First-principles data

We ran DFT (PBEsol) on substitutional iron on the nickel site (Fe_{Ni}) (site 2 of 3) in Ni7W in P-6m2, No. 187 (1 in 21) and found that its lattice constant a is 5.007 Å, its lattice constant c is 4.052 Å, its mean distance from the doped site to its 12 nearest neighbours is 2.491 Å and its change in volume per atom is 0.229 %.
We ran SCAN+rVV10 on a neutral Fe vacancy in Fe2Al3 in I4/mmm (25-atom cell, Fe-rich) (remark: doubtful: it includes the strain energy of another functional's geometry) and found that its defect formation energy is 1.15 eV.
We ran PET-OMAD-S (machine-learned potential) on Hf substituting for Ta in ScTaRuIr in F-43m (1 in 8) and found that its substitution energy is -1.17 eV.
We ran DFT (LDA) on the neutral antimony vacancy (V_{Sb}) (7-fold site) in Cu6CaSb4 in P3, No. 143 (33-atom cell, from the pure elements) (remark: doubtful: it includes the strain energy of another functional's geometry) and found that its defect formation energy is 1.09 eV.
When Ru2Co3 in P3m1 is calculated with DFT (PBEsol), the lattice constant a is 2.597 Å and the lattice constant c is 20.09 Å.
When Nb5VCoRh in Pmm2 is calculated with DFT (r2SCAN), the density of states within about 0.4 eV of the Fermi level is 0.925 states/eV per atom, the shear modulus (Hill average) is 91.47 GPa, the Young's modulus (Hill average) is 239.4 GPa, the energy of mixing from Nb6CoRh and V6CoRh in the Pm-3 structure is 31.02 meV/atom, the Poisson's ratio (Hill average) is 0.309 and the longitudinal speed of sound in a polycrystal is 6.138 km/s.
When the neutral copper vacancy (V_{Cu}) (site 9 of 10) in Cu19Ag in P-1, No. 2 (40-atom cell, Ag-rich) is calculated with DFT (PBEsol), the defect formation energy is 1.30 eV.
We ran DFT (PBEsol) on substitutional gallium on the tin site (Ga_{Sn}) (site 2 of 2) in Sn2Ru2LaCa in P4mm, No. 99 (1 in 8) and found that its substitution energy is 0.15 eV.
When the neutral platinum vacancy (V_{Pt}) (site 1 of 3) in PdPt5Ge2Si in Cm, No. 8 (27-atom cell) is calculated with DFT (PBEsol), the density of states within about 0.4 eV of the Fermi level is 0.225 states/eV per atom.
We ran HISS on the neutral hydrogen vacancy (V_{H}) in a sheet of YHBrI (36-atom cell) (remark: doubtful: differences from other cells or methods may come from unequal k-meshes, smearings or other settings) and found that its largest spin moment on one atom is 0.073 μB.
We ran DFT (r2SCAN) on an Y2S2Se(100) slab in Immm, No. 71 (12.0 Å film) and found that its ionization energy is 4.96 eV.
When an AlGaFe(110) slab in I4mm, No. 107 (10.7 Å film) is calculated with DFT (LDA), the theoretical band gap is 0.00 eV.
We ran MACE-MPA-0 (machine-learned potential) on substitutional phosphorus on the arsenic site (P_{As}) (3-fold site) in NiTb2As2 in P6_3/mmc, No. 194 (1 in 12) and found that its substitution energy is -0.42 eV.
We ran DFT (r2SCAN) on substitutional tellurium on the arsenic site (Te_{As}) (site 1 of 4) in Al4CdAs4Se in R3m, No. 160 (1 in 16) and found that its substitution energy is 1.24 eV.
When the (110) surface of Y4RuNi3 in P4/mmm (11.8 Å film) is calculated with hybrid DFT (HSE06), the density of states within about 0.2 eV of the Fermi level is 0.572 states/eV per atom.
When the neutral magnesium vacancy (V_{Mg}) (site 2 of 2) in BiRhMg2O6 in R3, No. 146 (40-atom cell, from the pure elements) is calculated with DFT (PBEsol), the defect formation energy is 6.38 eV.
When substitutional silver on the magnesium site (Ag_{Mg}) (next to 2 Al, 2 In and 8 Mg) in AlInMg6 in P4/mmm, No. 123 (16.7% Ag) is calculated with hybrid DFT (HSE06), the density of states within about 0.4 eV of the Fermi level is 0.345 states/eV per atom.
When the (010) surface of Sc6Ir5Pt in Cmmm (6.6 Å film) is calculated with mBEEF (remark: doubtful: it includes the strain energy of another functional's geometry), the surface energy is 1.99 J/m2.
When a neutral ruthenium-on-silver antisite (Ru_{Ag}) in AgRu4MoNb2 in P4/mmm, No. 123 (32-atom cell) is calculated with DFT (r2SCAN) (remark: doubtful: a label or description may not fit the structure that was computed), the mean outward shift of the defect site's first shell of neighbours is -0.019 Å.
When substitutional tungsten on the niobium site (W_{Nb}) (next to 4 C and 2 N) in NbTi3C2N2 in Pm, No. 6 (1 in 4) is calculated with DFT (r2SCAN), the lattice constant a is 6.113 Å, the lattice constant b is 4.311 Å, the lattice constant c is 6.836 Å, the mean distance from the doped site to its 6 nearest neighbours is 2.150 Å and the change in volume per atom is -0.601 %.
We ran r²SCAN+D3(BJ) on substitutional zinc on the indium site (Zn_{In}) in GaInCuAgSe4 in I-4, No. 82 (1 in 4) and found that its substitution energy is 0.40 eV.
We ran hybrid DFT (HSE06) on ScAuSnS4 in Imma and found that its mean electron mass is 0.22 m_e.
When substitutional fluorine on the oxygen site (F_{O}) (next to 2 Y) in barium yttrium oxide in Cmcm, No. 63 (1 in 16) is calculated with DFT (r2SCAN), the theoretical widest gap near the Fermi level is 3.362 eV and the theoretical gap between filled and empty levels is 0.000 eV.
When α-copper gallium oxide is calculated with DFT (r2SCAN), the lattice constant a is 2.966 Å and the lattice constant c is 17.15 Å. In experiments on it, a = 2.977, c = 17.171 Å (delafossite).